First-principles data

At the GGA-PBEsol level, the Fe-Co-Pd-Ni compound Fe3Co2PdNi6 (space group No. 25) shows a formation energy of -0.1 eV per atom.
According to r²SCAN, the Mg-Ir-Cu-Zn compound MgIrCuZn (space group No. 47) has a formation energy of -0.3 eV per atom.
At the SCAN level, In3Al3Sb4As2 (space group No. 156) (remark: doubtful: it includes the strain energy of another functional's geometry) shows a formation energy of -0.3 eV per atom.
According to PET-MAD-S 1.6 (machine-learned potential), W2Nb2C3 (space group C2/m) has a formation energy of -0.3 eV per atom.
At the rSCAN level, rubidium potassium sodium arsenide (RbKNaAs) (space group No. 186) shows a formation energy of -0.5 eV per atom.
At the LDA level, the Cr-Ag compound CrAg3 (space group No. 221) shows a formation energy of 0.4 eV per atom.
According to HSE06, the W-Rh compound WRh3 (space group No. 194) has a formation energy of -0.4 eV per atom.
According to LDA, InSnAs (space group I4mm) (remark: doubtful: it includes the strain energy of another functional's geometry) has a formation energy of 0.1 eV per atom.
According to rev-vdW-DF2, CrS2 (space group Fmm2) has a formation energy of -0.8 eV per atom.
According to GGA-PBEsol, the Ni-Cu-In compound Ni5CuIn2 (space group No. 166) has a formation energy of -0.1 eV per atom.
According to OFR2, hafnium titanium molybdenum germanide (HfTi3Mo2Ge4) (space group No. 38) (remark: doubtful: it includes the strain energy of another functional's geometry) has a formation energy of -0.6 eV per atom.
At the r²SCAN+D3(BJ) level, C2H12Ga2N2 (space group No. 14) shows a formation energy of -0.1 eV per atom.
At the r²SCAN level, barium titanium lead oxide (BaTiPb2O6) (space group No. 99) shows a formation energy of -2.2 eV per atom.
According to HSE06, Pt8Al (space group I4/mmm) (remark: doubtful: it includes the strain energy of another functional's geometry) has a formation energy of -0.4 eV per atom.
At the mBEEF level, Pt2B (space group Pnnm) (remark: doubtful: it includes the strain energy of another functional's geometry) shows a formation energy of -0.2 eV per atom.
According to r²SCAN-L, Cs2NiTeO6 (space group No. 164) has a formation energy of -1.3 eV per atom.